Calculated properties

With PBE0-D3(BJ)/SMD//B3LYP-D4, we obtain for the process SiH2F(GeH3) + H2O2 → SiH2F(OGeH3) + H2O in the aqueous phase (1 M undissociated species in pure water, implicit solvent only) (remark: checked against only a few measurements) a Gibbs energy of reaction at 25 °C of -443.7 kJ/mol.
With r2SCAN-D4/SMD//B3LYP-D4, we obtain for the process CH3C(O)OOH + Ge(OH)3(GeH3) → CH3COOH + Ge(OH)3(OGeH3) in the aqueous phase (1 M undissociated species in pure water, implicit solvent only) (remark: checked against only a few measurements) a Gibbs energy of reaction at 25 °C of -352.5 kJ/mol.